First-principles data

Task: estimate the PBE+D3(BJ) result for Mo₃ReS₈ (P6̄m2, No. 187).
Answer: average volume per atom 17.1 Å³ per atom

Task: estimate the DFT-PBE result for Cs4Au6S5 (P31m) (+0.5% uniaxial strain along [0001]).
Answer: calculated direct band gap 2.306 eV

Q: What does SevenNet-l3i5 (machine-learned potential) give for Ba2HfPbO6 (I4/m)?
A: The bulk elastic modulus is 134 GPa.

Q: What does DFT-PBEsol give for FeTeSe (Pmn2₁, No. 31) (-1.5% axial strain in the [010] direction) (remark: without LO-TO splitting)?
A: The ω_max(Γ) is 298 cm⁻¹.

Q: What does optB88-vdW give for a two-dimensional crystal of CuAlTe₂ (uniaxial strain of +1.5% in the sheet plane, transverse to the shortest primitive vector)?
A: The average electron effective mass is 0.20 m_0.

Q: What does PET-OMat-S (machine-learned potential) give for ScNbO₄ (Pmn2₁, No. 31) (uniaxial strain ∥ [001]: -3%, transverse dimensions constant)?
A: The strain energy Es is 8.578 meV/atom and the uniaxial stress (tension positive) is -7.858 GPa.

Task: estimate the PET-OMat-S (machine-learned potential) result for TaNbCN (P3m1).
Answer: Hill-averaged shear modulus GH 147.8 GPa, Young's modulus (Voigt–Reuss–Hill average) 381.8 GPa, elastic stiffness c11 530.8 GPa, elastic stiffness c12 194.7 GPa, elastic stiffness c13 188.7 GPa and elastic stiffness c33 545.4 GPa

Q: What does HSE06@PBE give for a two-dimensional crystal of WMoSeS₂Te (-0.8% uniaxial strain along the shortest lattice vector) (remark: doubtful)?
A: The ionisation energy is 6.14 eV.

Q: What does DFT (LDA) give for Cd₂ZnS₃ (Imm2, No. 44) (at 6 GPa)?
A: The calculated direct band gap is 1.203 eV.

Q: What does DFT (LDA) give for FeZnO2 (C2/m) (on the lattice of FeNiO2)?
A: The highest spin magnetic moment among all atomic sites is 3.319 μ_B.

Q: What does PBE+U give for Eu2Cu2RuP4 (Ibam)?
A: The E_f is -0.73 eV atom⁻¹.

Q: What does MACE-MPA-0 (machine-learned potential) give for W₂CrO₉ (Cmmm, No. 65) (remark: without LO-TO splitting)?
A: The ω_max(Γ) is 884 cm⁻¹.

Q: What does GFN1-xTB (tight binding) give for InGaP₂ (P3m1, No. 156)?
A: The lowest optical-branch frequency at the BZ center (negative for an imaginary mode) is 40.66 cm⁻¹.

Task: estimate the PBE+D3(BJ) result for In₄Te₂SeS (P3m1, No. 156).
Answer: elastic stiffness c44 10.14 GPa and Poisson's ratio νH in the Hill approximation 0.284

In the lab, NaBiSe2 (NaCl type, disordered cations, Fm-3m) shows a density of 6.4 g/cm³ (powder, pycnometer).
Q: What does DFT-PBEsol give for NaBiSe₂ (R3̄m, No. 166)?
A: The mass density is 6.133 g/cm3, the ⟨dNN⟩ is 2.958 Å, the unit-cell parameter a is 4.168 Å, the unit cell dimension c is 21.06 Å and the average distance from the Bi site to its 6 nearest neighbors is 2.937 Å.

Task: estimate the DFT-HSE06 result for Cd₄TeS₃ (P4̄3m, No. 215) (+2.4% axial strain in the [111] direction).
Answer: calculated direct band gap 1.366 eV